r2SCAN+rVV10 predicts that orthorhombic LiPbPaS₄ (Imma, no. 74) has an avg. Bader charge (Li) of 0.91 e, an avg. Bader charge (Pb) of 1.07 e, an avg. Bader charge (Pa) of 2.34 e and an avg. Bader charge (S) of -1.08 e.